Computed values

bare a-InGaZnO4, Si atom (in H8NSi3; bonded to 3 H and N; Si-N 1.77 Å) of reacted trisilylamine (split into H8NSi3 (on O and Zn) and H (on Ga)), adsorbed at a surface density of 0.86 × 10¹⁴ per cm² by r²SCAN ΔSCF on r²SCAN+rVV10 geometries (remark: not checked against measurements; one small patch, and a learned potential made the glass; other products may be lower) => Si 2p3/2 CLS (reference: Si bonded to 3 H and N in SiH3(NSi2H6) gas) 0.49 eV, initial-state part of the Si 2p3/2 shift (relative to Si bonded to 3 H and N in gaseous SiH3(NSi2H6)) 1.80 eV, final-state (screening) part of the Si 2p3/2 shift (relative to Si bonded to 3 H and N in gaseous SiH3(NSi2H6)) -1.31 eV
cubic Dy2O3, As-for-Dy substitution, at the 8a Wyckoff position with 6 O nearest neighbours, average distance 2.28 Å by HSE06 hybrid DFT => highest stable charge q 2 e, lowest charge state that is stable -2 e
free pair of neutral tellurium and mercury atoms, minimum-energy electronic state among those found by scalar-relativistic r²SCAN => energy of the next electron configuration found above the lowest at 2.2 Å separation 0.71 eV, energy of the next electron configuration found above the lowest at 2.4 Å separation 0.27 eV, energy of the next electron configuration found above the lowest at 2.6 Å separation 0.12 eV
lanthanum-doped AlN, hexagonal BN-like polymorph with planarity enforced, 16.7% cation-site doping, in-plane cell vectors of the wurtzite phase's (0001) plane scaled by -2% biaxial strain, one special quasi-random Al40La8N48 cell by r²SCAN+rVV10 (remark: not checked against measurements) => energy relative to the wurtzite film 481.0 meV per formula unit
gaseous Ni(OMe)⁺, triplet, cation of: methoxonickel by PBE0-D3(BJ)//ωB97X-D3(BJ) (remark: the singlet is spin-contaminated, so the true gap is probably about twice this) => ΔE(triplet → singlet) excluding zero-point energy 0.36 eV
Al3Sc in Pm-3m, free-standing 1.84 nm thick (100) film, 9 atomic layers, both faces Al-terminated, 300 K, current along [011] by r2SCAN meta-GGA (remark: not checked against measurements) => ballistic Landauer conductance per width 11.5 G₀/nm, area-normalized ballistic conductance 0.485 ×10¹⁵ S/m², ballistic conductance per unit area relative to bulk 0.849, conductivity relative to bulk at the same constant relaxation time 0.868
the reaction AlH(CH3)2Cl* → Al(CH3)2Cl* + H* on Al-terminated Al3Ta(110) by harmonic transition-state theory on RPBE//rev-vdW-DF2 => log10 of the forward rate constant in s⁻¹ at 200 °C -0.1, log10 of the forward rate constant in s⁻¹ at 300 °C 2.0, log10 of the forward rate constant in s⁻¹ at 400 °C 3.5, log10(k_rev/s⁻¹) at 300 °C, per site at unit coverages 5.3
free pair of neutral neon and iron atoms, head-on approach along the lowest potential curve found, at the stated c.m. energy by scalar-relativistic PBE0 (remark: not checked against measurements) => turning-point distance for a collision energy of 1 eV 1.897 Å, turning-point distance for a collision energy of 3 eV 1.591 Å, turning-point distance for a collision energy of 10 eV 1.323 Å, turning-point distance for a collision energy of 30 eV 1.083 Å, turning-point distance for a collision energy of 100 eV 0.817 Å, turning-point distance for a collision energy of 300 eV 0.589 Å
H_i near the a-Hf0.5Zr0.5O2/a-SiO2 interface, d = 4.5 Å from interface 1 into a-Hf0.5Zr0.5O2, bonding: 1 O (q = +2), 1 Hf + 1 Zr (q = -2) by r2SCAN meta-GGA (remark: one site in one model; the H stays a proton, with its electrons on the stack's own atoms; the same calculation in HSE06 missed its lab check) => U_eff (q = +1) 4.82 eV
Cl_ad on the Co/Si-terminated (100) facet of CoSi by detailed balance with unit sticking on optB88-vdW//rev-vdW-DF2 (remark: the same calculation in rev-vdW-DF2 missed its lab check on binding energies) => log10 of the thermal desorption rate constant k_des in s⁻¹ at 200 °C -21.6, log10 of the thermal desorption rate constant k_des in s⁻¹ at 300 °C -15.4, log10 of the thermal desorption rate constant k_des in s⁻¹ at 400 °C -11.0
reaction Mo((CH3)3CNH)(NH2)* → Mo((CH3)3CN)(NH2)* + H* on Mo/N-terminated β-Mo2N(001) by r²SCAN+rVV10//rev-vdW-DF2 (remark: this method puts whole depositions too far uphill; the program warned about an electronic state) => reaction energy at infinite separation of the adsorbed species -0.52 eV
aqueous cleavage of the Si-N bond of Si(SiH3)(NH2)2-NHSiH3 (a cluster model of silicon-rich nitride) by water (helped by H3PO4), 1 M etchant, 3 more waters treated explicitly, associative channel by PBE0-D3(BJ)/SMD//B3LYP-D4 (remark: this method missed its lab check; the change with temperature is unreliable; probably overstates the barrier, as another protonated group would leave first; ωB97M-V's Si-N barriers are far below those from measured etch rates) => log10(k_Eyring/s⁻¹) per bond at 80 °C with 1 mol/L etchant 5.3, log10(k_Eyring/s⁻¹) per bond at 160 °C with 1 mol/L etchant 6.4
amorphous Ta2O5 surface bearing 4.7 OH groups per nm², H2O adsorbed on a full inhibitor layer of bis(dimethylamino)dimethylsilane (bound by SiMe2(NMe2)2 + H* → SiC4H12N* + C2H7N; 3.1 per nm²), 1.27 nm² periodic slab model by transition-state theory on r²SCAN+rVV10 (remark: this method missed its lab check on layers' densities and losses; one patch of a glass that a learned potential made; the slab has a lower form) => activation energy of non-dissociative desorption at 250 °C (Arrhenius) 0.64 eV, log10(A_des / s⁻¹) for molecular desorption at 250 °C 16.2, common logarithm of k_des in s⁻¹ for the molecularly adsorbed species leaving intact at 150 °C 8.5, common logarithm of k_des in s⁻¹ for the molecularly adsorbed species leaving intact at 250 °C 10.0, common logarithm of k_des in s⁻¹ for the molecularly adsorbed species leaving intact at 350 °C 11.0, common logarithm of k_des in s⁻¹ for the molecularly adsorbed species leaving intact at 450 °C 11.6
hydroxylated (0001) surface of α-Al2O3 at a bridging OH coverage of 15.3 nm⁻², band of the rock of CH3 bonded to Si (the 2nd highest in wavenumber of 3 such; 2 modes per cell) at the reacting site after the step O-H* + SiMe3(NMe2) → O-SiMe3* + HNMe2, slab model with a cell area of 1.4 nm² by r²SCAN+rVV10 (remark: such values missed their lab check in r2SCAN+rVV10; the product may have lower forms) => harmonic vibrational frequency (intensity-weighted average) 757 cm-1
polar orthorhombic (Pca21) ZrO2 with Sc on 6.25% of the cation sites, compensating vacancies on 1.56% of the O sites and uncompensated vacancies on 1.56% of the O sites, stress-free, one quasi-random Zr30Sc2O62 cell by r2SCAN meta-GGA (remark: not checked against measurements) => lattice parameter a 5.270 Å, unit-cell edge b 5.068 Å, c-axis lattice constant 5.101 Å
polar orthorhombic (Pca21) HfO2 with Ti on 9.38% of the cation sites, cell and ions relaxed to zero stress, single Hf29Ti3O64 SQS cell, single-domain state, 1 along the long axis, 3 along P measured from the fluorite phase by r²SCAN+rVV10 => clamped-ion e33 0.64 C/m², internal-strain contribution to the piezoelectric constant e33 -2.70 C/m², clamped-ion elastic constant C33 456 GPa
monoclinic HfO2, Cu interstitial neighboring a C-for-O substitution, most stable geometry for each charge state by HSE06 hybrid DFT (remark: the supercell may bias an open shell's anisotropy; not checked against measurements) => formation energy relative to the unstrained crystal at -1.5% hydrostatic volume strain, defect charge 0 213 meV, formation energy relative to the unstrained crystal at +1.5% hydrostatic volume strain, defect charge 0 -207 meV, E_form(ε_biax = -2%) − E_form(ε_biax = 0), (001) plane, q = 0 340 meV, E_form(ε_biax = +2%) − E_form(ε_biax = 0), (001) plane, q = 0 -346 meV, change in defect formation energy at -1% strain under uniaxial stress along [100], charge state 0 58 meV, change in defect formation energy at +1% strain under uniaxial stress along [100], charge state 0 -55 meV
glassy Si4O5N2, reaction Si-O + HF → Si-F + H-O of one molecule with one Si-O bond, at the top of the reaction barrier for one typical 1.62 Å bond, first shell of attacked Si: 4 O, of departing O: 2 Si, starting angle at O 131° by r²SCAN+rVV10 (remark: a learned potential made the glass) => imag. freq. (rest of host fixed) 233 cm-1, distance between the attacked Si and the leaving O 1.77 Å, Si–F_mol distance at the attacked Si 1.93 Å, interatomic distance between the reacting molecule's F and the migrating H 1.37 Å, O(leaving)–H(transferred) distance 1.06 Å
an O vacancy near the interface of amorphous HfO2 on amorphous In2O3, 5.4 Å into the amorphous HfO2 from interface 1 by TASK (remark: one site in one model; one charge is only metastable; a nearby site is lower; a lower state of another sort isn't counted; a lower structure may be missing; the same calculation in HSE06 missed its lab check) => thermodynamic charge-state transition energy (+2/+1) measured from the valence band top of amorphous In2O3 3.36 eV, thermodynamic charge-state transition energy (+2/0) measured from the valence band top of amorphous In2O3 3.15 eV
CH3NCH2 adspecies on the Al termination of RuAl(100) by RPBE//rev-vdW-DF2 (remark: the same calculation in rev-vdW-DF2 missed its lab check) => adsorption energy ΔE_ads (exothermic negative) -0.91 eV, formation energy relative to CH4(g), NH3(g) and H2(g) 2.41 eV
gas-phase reaction AlBr3 + H2S → AlBr2(SH) + HBr by CCSD(T)//PBE0-D3(BJ) (remark: not checked against measurements) => reaction enthalpy change, ΔH_rxn (298 K) 40.9 kJ/mol
the gas-phase dissociative electron attachment e⁻ + ZnEt(tBu) → ZnEt + tBu⁻ by r²SCAN-D4//ωB97X-D3(BJ) (remark: not checked against measurements) => thermochemical reaction threshold ΔE(0 K) 2.44 eV
a free-standing (001) film of 2 cation layers cut from monoclinic (P21/c) ZrO2, with 2 H2O taken up on each face per 27 Å² cell by r²SCAN+rVV10 (remark: not checked against measurements) => separation of cation layers 1 and 2 (layer 1 outermost, mean of the two faces) 2.661 Å
bare Ru(0001), reaction Hf(NMe2)4 → C8H23HfN4* + H* (by C-H scission; Hf(NMe2)4 = tetrakis(dimethylamido)hafnium) at a full inhibitor layer of iodoethane (bound by EtI → C2H4* + I* + ½ H2; 2.5 per nm²), less one molecule per cell,, 1.57 nm² cell, gas at 10 Pa by transition-state theory on optB88-vdW//r²SCAN+rVV10 (remark: not checked against measurements; the inhibitors move aside, over an unknown barrier; with estimated vibrations) => E_a(from adsorbed state, 250 °C) in the Arrhenius rate law 0.24 eV, log10[k(250 °C)/s⁻¹] for the adsorbed precursor state reacting 10.8, log10 of the reactive sticking probability at 250 °C -4.1